Simulation summary

| Crystal | Symmetry | Functional | Density [g/cm³] | Mean distance to the nearest neighbour [Å] | Lattice constant a [Å] | Lattice constant b [Å] | Lattice constant c [Å] | Β of the conventional cell [°] |
|---|---|---|---|---|---|---|---|---|
| Al2GaS3 | C2/m | r2SCAN+D3(BJ) | 2.785 | 2.305 | 16.03 | 3.574 | 9.437 | 104.1 |